{"formula": "rhombohedral LaMn12C6 (lanthanum manganese carbide)", "sg": "#166", "xc": "r²SCAN", "magnetisation μ0M [T]": 0.28, "spin polarization at the Fermi level [%]": 11}
{"formula": "Th6Mn23-type Fe23Zr6", "sg": "#225", "xc": "r²SCAN", "magnetisation μ0M [T]": 1.45, "spin polarization at the Fermi level [%]": -33}
{"formula": "monoclinic CrTl3Sb2Se6", "sg": "#12", "xc": "r2SCAN+rVV10", "magnetisation μ0M [T]": 0.11}
{"formula": "rhombohedral Sr3CaRhO6 (strontium calcium rhodium oxide)", "sg": "#167", "xc": "r²SCAN", "magnetisation μ0M [T]": 0.075}
{"formula": "orthorhombic Cu3NiO6 (copper nickel oxide)", "sg": "#65", "xc": "r2SCAN+U", "magnetisation μ0M [T]": 0.25, "spin polarization at the Fermi level [%]": 28}
{"formula": "monoclinic LiBa3TcO6 (lithium barium technetium oxide)", "sg": "#15", "xc": "r²SCAN", "magnetisation μ0M [T]": 0.14}
{"formula": "tetragonal La-Sn-Bi compound La4Sn2Bi", "sg": "#122", "xc": "r²SCAN", "magnetisation μ0M [T]": 0.038, "spin polarization at the Fermi level [%]": 40}
{"formula": "tetragonal BiPdIrO6 (bismuth palladium iridium oxide)", "sg": "#102", "xc": "r²SCAN", "magnetisation μ0M [T]": 0.14, "spin polarization at the Fermi level [%]": -10}
{"formula": "monoclinic Pb2Cu2Cl7 (lead copper chloride)", "sg": "#12", "xc": "r2SCAN+rVV10", "magnetisation μ0M [T]": 0.039}
{"formula": "monoclinic Ni-Pd-Pt compound Ni8PdPt6", "sg": "#12", "xc": "r²SCAN", "magnetisation μ0M [T]": 0.57, "spin polarization at the Fermi level [%]": -63}
{"formula": "trigonal Ta-Nb-Fe-Ga compound Ta2NbFe8Ga", "sg": "#156", "xc": "r²SCAN", "magnetisation μ0M [T]": 1.17, "spin polarization at the Fermi level [%]": 19}
{"formula": "tetragonal Hf-Ta-Fe compound HfTa2Fe3", "sg": "#123", "xc": "r²SCAN", "magnetisation μ0M [T]": 0.16, "spin polarization at the Fermi level [%]": 7}
{"formula": "orthorhombic K3Fe5F15 (potassium iron fluoride)", "sg": "#55", "xc": "r2SCAN+U", "magnetisation μ0M [T]": 0.007, "spin polarization at the Fermi level [%]": 27}
{"formula": "monoclinic CoAu2F8 (cobalt gold fluoride)", "sg": "#12", "xc": "r2SCAN+U+rVV10", "magnetisation μ0M [T]": 0.31, "spin polarization at the Fermi level [%]": -3}
{"formula": "Cs2UCl2F4", "sg": "C2/m", "xc": "r2SCAN+U", "magnetisation μ0M [T]": 0.095}
{"formula": "Ca5PuTe6", "sg": "C2/m", "xc": "r2SCAN+rVV10", "magnetisation μ0M [T]": 0.18, "spin polarization at the Fermi level [%]": 79}
{"formula": "La6CoGe2S14", "sg": "P3", "xc": "r²SCAN", "magnetisation μ0M [T]": 0.064}
{"formula": "L12 AuPd3", "xc": "r²SCAN", "magnetisation μ0M [T]": 0.14, "spin polarization at the Fermi level [%]": -34}
{"formula": "monoclinic Sc-Rh-Bi compound Sc4RhBi", "sg": "#11", "xc": "r²SCAN", "magnetisation μ0M [T]": 0.16, "spin polarization at the Fermi level [%]": 14}
{"formula": "Zr8FeRh3", "sg": "C222", "xc": "r²SCAN", "magnetisation μ0M [T]": 0.11, "spin polarization at the Fermi level [%]": 0.0}
{"formula": "trigonal RbSrVBr6 (rubidium strontium vanadium bromide)", "sg": "#163", "xc": "r2SCAN+U+rVV10", "magnetisation μ0M [T]": 0.072}
{"formula": "orthorhombic Co-Ir compound Co3Ir", "sg": "#65", "xc": "r²SCAN", "magnetisation μ0M [T]": 1.60, "spin polarization at the Fermi level [%]": -49}
{"formula": "monoclinic Sr2ZnNbO6 (strontium zinc niobium oxide)", "sg": "#12", "xc": "r²SCAN", "magnetisation μ0M [T]": 0.093, "spin polarization at the Fermi level [%]": -89}
{"formula": "triclinic Na2AmF6 (sodium americium fluoride)", "sg": "#2", "xc": "r²SCAN", "magnetisation μ0M [T]": 0.52}